Calculated properties

When gaseous BCl3(NH3) (name: amminetrichloroboron) is calculated with ωB97M-V//ωB97X-D3(BJ) (remark: the ion is at best metastable), the boron 2p content of the orbital containing the added electron in the fragmented negative ion is 42 %, the chlorine 3p content of the orbital containing the added electron in the fragmented negative ion is 26 %, the boron 2s content of the orbital containing the added electron in the fragmented negative ion is 18 %, the portion of the attached electron's MO in the fragmented anion not spanned by the occupied free-atom shells is 12 % and the excess-electron orbital RMS radius, dissociated anion is 1.9 angstrom.